Computed values

We ran rev-vdW-DF2 on an adsorbed iodine atom on a ruthenium (0001) surface already bearing 2.5 acetylacetonate groups per square nanometer (1.59 nm² cell, acac: acetylacetonate) and found that its shortest bond from adsorbate I to surface Ru is 2.71 Å.